- F on O's site in amorphous InGaZnO4 (cooled at 3 K/ps), at an O site originally bonded to In at 2.06 Å, In at 2.09 Å, In at 2.10 Å: DFT-HSE06 (remark: a learned potential made the glass; not checked against measurements; one site in one model) reaction energy of filling the O vacancy (negative if favourable) (from ½F2, charge 0 when empty and +1 when filled, Fermi level at the conduction band minimum) -4.25 eV, reaction energy of filling the O vacancy (negative if favourable) (from ½F2, charge +2 when empty and +1 when filled, Fermi level at the conduction band minimum) -5.06 eV